rVV10 predicts that zirconium niobium molybdenum sulfide (ZrNb2MoS8) (space group P3m1, #156) has a wavenumber of the lowest-lying optical phonon at the Brillouin zone centre (negative if imaginary) of 15.04 cm⁻¹. PET-OMat-S (machine-learned potential) gives the Ba-Fe-Li compound Ba2FeLi (space group R3m, #160) (remark: not the ground state) a wavenumber of the lowest-lying optical phonon at the Brillouin zone centre (negative if imaginary) of 44.87 cm⁻¹. CHGNet 0.3.0 (machine-learned potential) predicts that MgZnPbSnS4 (space group P2/m) (-1.2% uniaxial strain along [010]) has a wavenumber of the lowest-lying optical phonon at the Brillouin zone centre (negative if imaginary) of -54.93 cm⁻¹. r²SCAN gives silver fluoride (AgF2) (space group P21/c, #14) (+0.5% isotropic strain within the (001) plane) a wavenumber of the lowest-lying optical phonon at the Brillouin zone centre (negative if imaginary) of 46.95 cm⁻¹.